Computed values

According to r²SCAN, CsTlClBr (space group P4mm, no. 99) (remark: doubtful: it includes the strain energy of another functional's geometry) has a formation enthalpy of -1.6 eV/atom.

At the PBE+U level, K2FeV2O7 (space group P-421m, no. 113) shows a formation enthalpy of -2.3 eV/atom.